DFT results

crystal & symmetry & functional & result & experiment \\
\hline
ScSi2O6 & C2/c & r2SCAN & formation energy from the elements -3.07 eV atom⁻¹ & - \\
CoMnFeCrN4 & I-4 & r2SCAN & maximum magnetic moment on an individual atom 3.21 Bohr magnetons & - \\
La$_3$As$_4$ & C2/m & r2SCAN+rVV10 & crystal density 5.98 g/cc; formation energy ΔE$_{cp}$ relative to the most competing phases 43 meV/atom; energy of cohesion 5.10 eV atom⁻¹; density of states at the Fermi energy 0.02 per eV per atom & - \\
MgZn7Co16S32 & P-43m & HSE06 & calculated energy band gap 1.75 eV & - \\
Th$_2$N$_2$Se & P-3m1 & r2SCAN & net magnetic moment μ 0.00 μB per atom & - \\
silver(I) selenate & Fd-3m & r2SCAN & crystal density 6.27 g/cc; formation energy ΔE$_{cp}$ relative to the most competing phases 25 meV/atom; energy of cohesion 3.32 eV atom⁻¹ & - \\
W$_3$Be$_4$B$_4$ & Immm & r2SCAN & crystal density 10.73 g/cc; formation energy ΔE$_{cp}$ relative to the most competing phases 87 meV/atom; energy of cohesion 6.02 eV atom⁻¹; density of states at the Fermi energy 0.13 per eV per atom & - \\
Mg5VO6 & P-3m1 & r2SCAN & net magnetic moment μ 0.00 μB per atom & - \\
antifluorite sodium monoxide & - & diffusion Monte Carlo on cohesion (with LDA's fixed nodes) & DMC cohesive energy 3.04 eV atom⁻¹ & cohesive energy = 3.03 eV per atom (heats of formation) \\
Pb$_2$NiSi$_2$O$_7$Br & P4bm & HSE06 & maximum magnetic moment on an individual atom 0.81 Bohr magnetons; volume magnetization μ$_{0M}$ 0.00 T; energy of the lowest non-ferromagnetic order relative to the ferromagnetic state -52 meV per magnetic atom & - \\
MnIrB & Pmc2$_1$ & r2SCAN & maximum magnetic moment on an individual atom 3.57 Bohr magnetons; volume magnetization μ$_{0M}$ 0.16 T; spin polarization ratio at the Fermi energy (absolute value) 11 %; energy of the lowest non-ferromagnetic order relative to the ferromagnetic state -120 meV per magnetic atom & - \\
MgAu$_2$Al & Fm-3m & r2SCAN & crystal density 11.10 g/cc; energy of cohesion 3.52 eV atom⁻¹; density of states at the Fermi energy 0.25 per eV per atom & - \\